Crystal, Space group, Functional, Remark, Result
I6K2LiSc, I4/m, r2SCAN+D3(BJ)-ATM, doubtful, me* 2.14 m₀
HKSe, R3m, HSE03, without LO-TO splitting, ω_max(Γ) 2382 cm^-1